{"compound": "amorphous In-Zn oxide (In:Zn = 2:1)", "system": "O atom (bonded to 3 In and 1 Zn; 2.33 Å from the defect) at an O vacancy (charge +2; the missing O was bonded to 3 In and 1 Zn; nearest metals Zn at 1.9 Å, In at 2.3 Å, In at 2.6 Å, In at 2.7 Å and In at 3.2 Å)", "method": "r2SCAN", "remark": "such values missed their lab check; a learned potential made the glass", "¹⁷O C_Q [MHz]": 2.86, "η_Q": 0.35}
{"compound": "c-Si", "system": "complex formed by a substitutional Zn atom and the F interstitial, charge +1, spin 1, about Cs symmetry, nucleus: Si with 4 Si at 2.34 to 2.36 Å, 6.81 Å from the atom with the most spin, mean of 2 alike", "method": "PBEsol on HSE06 geometries", "remark": "the ground state is unsure; not fully relaxed; sensitive to the k-mesh", "net unpaired spin inside the atomic Voronoi polyhedron [electrons]": 0.030}
{"compound": "O interstitial at the asymmetric Σ27 (1 -4 1)/(-11 -4 5) grain boundary in bcc Mo (θ = 35.4°)", "system": "87 sites prescreened with a machine-learned potential, this one at rank 36 from the most stable, 0.79 solute atoms per square nanometre", "method": "LAK + Landauer transport", "remark": "the same calculation in r2SCAN missed its lab check on pure metals' clean boundaries", "segregation-induced change in GB specific resistance [fΩ m²]": 0.050, "resistance–area product (RA) [fΩ m²]": 1.05, "mean electron reflection probability for incidence from the (1 -4 1) grain [%]": 55.6, "mean electron reflection probability for incidence from the (-11 -4 5) grain [%]": 54.7, "area-normalized Landauer conductance [×10¹⁵ S/m²]": 0.5272}
{"compound": "α-Al2O3", "space_group": "R-3c", "system": "C on Al's site next to Y on Al's site, charge +1, C1 symmetry, local vibrational mode: the 2nd highest of 3", "method": "RPBE at r2SCAN's lattice", "remark": "its lab check passed, but had no case like this", "vibrational frequency in the harmonic approximation [1/cm]": 1384}
{"compound": "interstitial O2 in a-InGaZnO with In:Ga:Zn = 2:1:1", "system": "at a site beside a void where it rests at charge 0 as a triplet O2 molecule, with O bonded to no metal, and O bonded to Zn at 2.38 Å, In at 2.63 Å, Fermi level at the conduction band minimum, against O2 gas", "method": "HISS", "remark": "a learned potential made the glass; not checked against measurements, and a related check on crystals missed; without dispersion; one site in one model", "E_form, charge state 0 [eV]": 1.25, "E_form, charge state -1 [eV]": 0.28, "E_form, charge state -2 [eV]": -1.05}
{"compound": "La-doped 180° (010) domain wall (La on the Hf site) in the polar orthorhombic Pca2_1 phase of HfO2", "system": "locally Pbca wall with tetragonal-mode reversal but no polar-layer shift, moving with O going through the metal plane, one q = -1 defect per 53 Å² of wall, located at (0, 0, 0) in the non-polar parent cell", "method": "LDA on r2SCAN+rVV10 geometries", "remark": "not checked against measurements; uncorrected for its images' field, which can attract the wall", "E_b (wall step through the defect, easier direction) [eV]": 0.782, "barrier to the wall stepping through the defect in the less favourable direction [eV]": 0.879, "overall energy barrier for the domain wall to pass the defect, easier direction [eV]": 0.974, "overall activation energy for the domain wall to cross the defect, harder direction [eV]": 1.047}
{"compound": "bare Cu(111) versus amorphous HfO2 with 6.7 OH per nm²", "system": "initial uptake of HfI4 after the inhibitor acetylacetone (enol) (100 Pa; a layer with a one-molecule gap in each cell wherever it stays), precursor at 10 Pa", "method": "transition-state theory on r2SCAN+rVV10 (no better than guessing on published processes)", "remark": "this method missed its lab check on sticking probabilities; first steps on ideal surfaces, not a film's selectivity; one patch of a glass that a learned potential made; this approach missed its lab check on selectivity; uptake on Cu(111) may be too high; uptake on HfO2 is rough", "log10[uptake rate on Cu(111) / uptake rate on HfO2] at 250 °C": 3.8, "log10[uptake rate on Cu(111) / uptake rate on HfO2] at 350 °C": 4.1}
{"compound": "a shorted capacitor of wurtzite GaN (0001) between O-ended IrO2(101) electrodes", "system": "8 cation planes thick, rutile IrO2 strained to fit the film, single domain, at the interface that the polarization points away from", "method": "r2SCAN+rVV10", "remark": "not checked against measurements; the electrode is strained by up to 5.6%; an interface reacted", "areal density of N-N bonds [per nm²]": 1.4, "shortest length of N-N bonds [Å]": 1.29, "mean length of N-N bonds [Å]": 1.29}
{"compound": "reaction Ir(EtCp)(chd)* → Ir(chd)* + (EtCp)* on Ir(111) precovered with 1.2 (EtCp) per nm²", "system": "1.61 nm² cell, chd: 1,3-cyclohexadiene", "method": "harmonic transition-state theory on optB88-vdW//rev-vdW-DF2", "remark": "the same calculation in rev-vdW-DF2 missed its lab check on clean surfaces' barriers; any barrier to entering the layer is left out; DFT didn't follow the whole path; the saddle is mainly another motion than the bond's breaking; may be too fast, as any rise to the separated fragments isn't counted", "base-10 logarithm of the reaction probability per incident gas molecule at 300 °C, if not blocked by the layer": -2.0}
{"compound": "O3 adsorbed on an amorphous SiO2 surface with 2.1 –OTMS and 2.1 OH per nm²", "system": "coverage 0.69 per nm², reacted: CH3O3 (with CH3 from the surface, on Si)", "method": "HSE06-D3//r2SCAN+rVV10", "remark": "not checked against measurements; one small patch, and a learned potential made the glass; the surface is metastable, as it has a lower form; other products may be lower", "reactive adsorption energy from the gas (negative if exothermic) [eV]": -3.09}
{"compound": "InGaZnO4", "space_group": "P2/m", "system": "complex formed by F replacing O and Li replacing Zn, ordered Ga/Zn rows, defect charge 0, site: O, first shell: 1 × Zn at 1.98 Å, 3 × In at 2.15–2.17 Å", "method": "r2SCAN", "q_Bader(O) averaged over 2 atoms 3.7 Å from the defect center [e]": -1.29, "Q_Ga (Bader, single atom at r = 3.8 Å from the defect centre) [e]": 1.93, "Q_Ga (Bader, single atom at r = 3.9 Å from the defect centre) [e]": 1.93, "Q_Zn (Bader, single atom at r = 3.9 Å from the defect centre) [e]": 1.33}
{"compound": "HfZrO4", "space_group": "Cmmm", "system": "Y on Zr's site", "method": "r2SCAN with HSE06 band edges", "remark": "a further charge may be stable; this method missed its lab check", "highest stable charge q [e]": 0.00, "lowest value of q among the stable charge states [e]": -1}
{"compound": "H interstitial near the amorphous Al2O3/amorphous In3GaZn2O8 interface", "system": "d = 0.5 Å from interface 1 into a-In3GaZn2O8, bonding: 1 O (q = +1), 1 In + 1 Zn (q = -1), E_F = VBM of a-In3GaZn2O8, reference: molecular H2", "method": "HISS", "remark": "one site in one model; its depth differs with its charge; not checked against measurements", "E_form(q = +1) [eV]": -3.19}
{"compound": "Ru(0001), with a quarter layer of O in hcp hollows (2×2)", "system": "C atom (in C5H5; bonded to H and 2 C, and to Ru of the surface; C-C 1.42 to 1.46 Å, C-surface Ru 2.40 Å; one of 2 alike) of the adsorbed product of the step RuCp2 → Ru(C5H5)* + C5H5*, coverage 0.99 per nm²", "method": "RPBE ΔSCF on r2SCAN+rVV10 geometries", "remark": "not checked against measurements; the product may have lower forms", "E_B(C 1s) + Φ(adsorbate-free surface) − E_B(C 1s, C bonded to H, 2 C and Ru in RuCp2 gas) [eV]": -0.68}
{"compound": "3C-SiC", "system": "Mn replacing Si", "method": "r2SCAN with HSE06 band edges", "remark": "this method missed its lab check on levels", "zero-phonon line for hole capture in charge state 0 [eV]": 1.54, "Franck–Condon relaxation energy on hole trapping by the 0 charge state [eV]": 0.32, "average phonon energy for hole capture in charge state 0 [meV]": 79, "lower bound to the Huang-Rhys S factor for hole capture at a centre in charge state 0": 4.0, "classical activation barrier to radiationless hole capture at a centre of charge 0 [eV]": 1.19, "PL FWHM (300 K, hole capture, initial charge 0) [eV]": 0.39}
{"compound": "monoclinic ZrO2", "system": "C replacing Zr, neutral charge state, relaxed off-site C, interstitial-vacancy-like configuration", "method": "r2SCAN", "on-site IFC of C (softest axis) [eV/Å²]": 23.6, "on-site force constant of C along the intermediate principal axis [eV/Å²]": 62.1, "maximum principal value of the onsite force-constant tensor Φ_ii of the carbon atom [eV/Å²]": 77.1}
{"compound": "bare TiSi2 (001) substrate (C54 phase)", "system": "surface Si atom (bonded to 4 Ti, and to Si of the adsorbate; 0.1 Å above the adsorbate-free surface's top heavy atom) beside reacted SiHMe3 (split into C3H9Si (on Si and Ti) and H (on Si and Ti)), surface coverage 0.64 nm⁻²", "method": "r2SCAN on r2SCAN+rVV10 geometries", "remark": "the thin slab distorts; the surface is metastable, as it has a lower form; other products may be lower", "Bader effective charge of silicon in the ground state [e]": -0.49, "Q_Bader of Si (final state, incl. core-hole charge) [e]": -1.23}
{"compound": "Si-H bond oxidation by H2O2 in aqueous solution (Si cluster model Si(SiH3)(OH)2-H)", "system": "multistep oxidation in 1 M etchant with 3 extra explicit solvent waters", "method": "ωB97M-V/SMD//B3LYP-D4", "remark": "this method missed its lab check", "ΔG‡ at 25 °C (maximum rise in G from the reactants or any prior minimum) [kJ mol⁻¹]": 122.9, "log10 k (Eyring, per bond, k in s⁻¹, 25 °C, 1 M etchant)": -8.7, "dilute-limit log k at 25 °C (k = second-order Eyring rate constant per bond in M⁻¹ s⁻¹)": -8.7}
{"compound": "C2H3N3 binding to [Au(H2O)4]³⁺ in water (giving [Au(C2H3N3)(H2O)3]³⁺ + H2O)", "system": "ligand, in any protonation state: 1,2,4-triazole", "method": "ωB97M-V/C-PCM//B3LYP-D4 with no outer waters", "remark": "the same calculation in ωB97M-V/SMD missed its lab check", "log K for binding at 25 °C": 24.0}
{"compound": "gaseous IrH(CO)", "system": "name: carbonylhydridoiridium", "method": "ωB97X-D3(BJ)", "Hirshfeld charge on Ir [e]": 0.07, "Hirshfeld charge on H [e]": -0.01, "Hirshfeld charge on the CO ligand [e]": -0.05}
{"compound": "Ti substituting for Hf near the a-HfO2/a-SiO2 interface", "system": "0.4 Å into the amorphous HfO2 from interface 2, at a site bonded to 7 O, Fermi level at the VBM of amorphous HfO2, against hcp Ti and hcp Hf", "method": "r2SCAN", "remark": "one site in one model; not converged with the cell's size; not checked against measurements", "E_form(q = -1) [eV]": 4.38}
{"compound": "amorphous indium gallium zinc oxide with an atomic ratio of In:Ga:Zn = 3:1:2", "system": "O atom (neighbours Ga at 1.93 Å (which has 5 O), In at 2.13 Å (6 O), In at 2.16 Å (6 O), Zn at 2.31 Å (5 O)), defect-free quenched configuration #1, spectral broadening 1 eV, measured ZnO peak used as the energy calibration standard", "method": "r2SCAN with a full core hole", "remark": "such values missed their lab check; a learned potential made the glass", "O K-edge absorption threshold (taken at a cross-section of 0.25 Mb) [eV]": 531.95, "O K-edge XAS centroid (528–548 eV) [eV]": 538.07, "position of the 1st of 3 absorption peaks at the O K edge [eV]": 534.0, "O K-edge photoabsorption peak location (no. 2 of 3) [eV]": 538.6, "O K-edge absorption peak energy (3rd of 3 peaks) [eV]": 539.9}
{"compound": "a (101) superlattice of rutile TiO2 and ZrO2", "system": "1 and 1 cation planes in turn, stress-free, space group Pc, the ideal rutile cell's axes", "method": "PBEsol", "remark": "the same calculation in r2SCAN+rVV10 missed its lab check; the cell is polar, so this may be a frozen ferroelectric's response; undoped rutile TiO2 comes out much too soft", "soft-mode wavenumber along a [1/cm]": 92, "soft-mode frequency (E ∥ b) [1/cm]": 194, "soft phonon frequency for polarization along c [1/cm]": 201, "a-axis soft-mode contribution normalized to the a-axis ionic dielectric constant": 0.19, "fraction of the b-axis ionic permittivity due to the soft mode": 0.42, "soft-mode share of the c-axis lattice permittivity": 0.12}
{"compound": "GaEt3 adsorbed on bare RuAl(110)", "system": "1.00 intact molecules per nm²", "method": "r2SCAN+rVV10", "remark": "partly dissociated, with a bond stretched by over 18%; at best metastable, as a reacted form is lower in r2SCAN+rVV10", "total Bader charge summed over the adsorbate atoms, net of nuclear charge [e]": -0.37, "ΔΦ [eV]": -0.84}